Computed values

Within r2SCAN+rVV10, a (201) slab of CaB₄ in P4/mbm is found to have a WF of 3.2 eV.
A (111̄) slab of Cs(NO₃)₂ in C2/c was studied in DFT (r2SCAN), where its WF equals 7.4 eV.